First-principles data

Crystal  Case  Functional  q_Hirshfeld(Y) [e]  Hirshfeld charge on each Cl atom [e]  q_Hirshfeld(NMe2) [e]  Hirshfeld spin on Y  Spin population (Hirshfeld) of each chlorine atom  Hirshfeld spin pop. on NMe2
gaseous YCl2(NMe2)⁺  doublet, cation of: dichloro(dimethylamido)yttrium  ωB97X-D3(BJ)  1.03  -0.21  0.40  0.04  0.00  0.95